Computed values

According to r2SCAN+rVV10, the etch step (*Ge)GeF3 + HF(g) → *GeH + GeF4(g) (HF breaking the last Ge-Ge back bond; once the site has reacted with 2 F2) on Ge(100)-2×1 with the dangling bond of every dimer atom saturated by one F (in-plane cell area of 1.28 nm²) (remark: other bonds change too) has a zero-point contribution to the activation barrier measured from the adsorbed reactant of -0.13 eV and a zero-point energy difference, transition state minus isolated reactants of -0.06 eV.
At the r2SCAN+rVV10 level, the reaction O-H* + ZnEt2 → O-ZnEt* + C2H6 (first ligand exchange) on OH- and H-covered GaAs(110), each outermost Ga bearing one OH and each outermost As one H (surface supercell of 1.35 nm²) shows a ZPE contribution to the surface reaction barrier E$_a$, referenced to the adsorbed reactant of -0.11 eV, a zero-point vibrational contribution to the energy of the activated complex, relative to the separated reactants of -0.07 eV, a zero-point vibrational contribution to ΔE$_{ads}$ in the pre-reaction state of 0.04 eV and a zero-point energy correction to the reaction energy from the separated reactants to the separated products of 0.04 eV.
According to r2SCAN+rVV10, the reaction CH3* + H* → CH4(g) (recombinative desorption) at facing atoms of two dimer rows (Ge-CH3 and Ge-H) on clean Si(001)-(2×1) apart from the reaction site (surface supercell of 2.36 nm²) (remark: a bare dimer is flat rather than buckled in some state) has a zero-point energy correction to the activation energy of -0.08 eV.